An O atom (bonded to 1 In, 1 Ga and 1 Zn; 3.32 Å from the defect) at an O vacancy holding one H (charge +1; as H on metal; the missing O was bonded to 2 In and 2 Zn; nearest metals Zn at 1.9 Å, In at 2.0 Å, In at 2.4 Å, Zn at 2.5 Å and Zn at 3.8 Å) in InGaZnO4 (amorphous) was studied in r2SCAN meta-GGA (remark: not checked against measurements; a learned potential made the glass; without the cell's charged background, about 0.2 eV higher per unit of positive charge; with the core hole its sign may differ), where its O 1s BE shift (initial state only) vs. mean O BE of the defect-free film equals -0.17 eV and its initial-state O 1s core-level binding energy shift relative to the same atom in the defect-free structure equals 0.07 eV.
The band of the rock of CH3 bonded to N (the 3rd highest in wavenumber of 3 such; 2 modes per cell) at the reacting site after the step O-Hf(C5H5)(NMe2)2* → O-HfH(C5H5)(NMe2)* + MeN=CH2 (earlier: HfCp(NMe2)3 binds at O-H and loses NMe2 as HNMe2) on α-cristobalite SiO2(101) with 4.9 single silanols per nm² (1.6 nm² cell) was studied in GGA-PBEsol (remark: not checked against measurements; the product may have lower forms; rough, from few k-points), where its infrared band strength per cell, summed over the two in-plane axes equals 1.5 km/mol.